First-principles data

Calculations on the (010) surface plane of Ag2GeTe3 (Imm2, orthorhombic) (13.1 Å film) with r2SCAN yield a surface energy γ of 0.21 J m-2.
With LDA, we obtain for the (010) surface plane of Ga2AlAs3 (Cc, monoclinic) (3.5 Å film) (remark: doubtful: it includes the strain energy of another functional's geometry) a surface energy γ of 0.62 J m-2.
Calculations on the (010) surface plane of CsSnF3 (Pnma, orthorhombic) (9.0 Å film) with PET-MAD-S 1.6 (machine-learned potential) yield a surface energy γ of 0.17 J m-2.
Calculations on the (010) surface of HfTiSi (Pnma) (3.6 Å film) with HSE06 (remark: doubtful: it includes the strain energy of another functional's geometry) yield a surface energy γ of 2.36 J m-2.
Calculations on the (010) surface plane of LiC2HO2 (P-1, triclinic) (4.7 Å film) with SCAN (remark: doubtful: it includes the strain energy of another functional's geometry) yield a surface energy γ of 0.32 J m-2.
With SevenNet-l3i5 (machine-learned potential), we obtain for the (010) surface plane of Y3Si (Pnma, orthorhombic) (9.0 Å film) a surface energy γ of 0.69 J m-2.
Calculations on the (110) surface plane of Y3RhPd2InSn2 (Amm2, orthorhombic) (7.1 Å film) with AM05 (remark: doubtful: it includes the strain energy of another functional's geometry) yield a surface energy γ of 1.51 J m-2.
Calculations on the (110) surface plane of ScZr4In5 (P4/mmm, tetragonal) (8.8 Å film) with PBEsol yield a surface energy γ of 1.36 J m-2.
Calculations on the (11-20) surface of Zr4ZnGaC2 (P-6m2) (8.2 Å film) with HSE06 (remark: doubtful: it includes the strain energy of another functional's geometry) yield a surface energy γ of 1.96 J m-2.
With HISS, we obtain for the (110) surface plane of Sc2NiGa (P4/mmm, tetragonal) (6.8 Å film) (remark: doubtful: it includes the strain energy of another functional's geometry) a surface energy γ of 1.39 J m-2.
Calculations on the (110) surface plane of MgZrPtPd (F-43m, cubic) (13.7 Å film) with PET-OMAD-S (machine-learned potential) yield a surface energy γ of 1.35 J m-2.
Calculations on the (110) surface plane of post-perovskite MgSiO3 (5.2 Å film) with PBEsol+D3(BJ) (remark: doubtful: it includes the strain energy of another functional's geometry) yield a surface energy γ of 1.92 J m-2.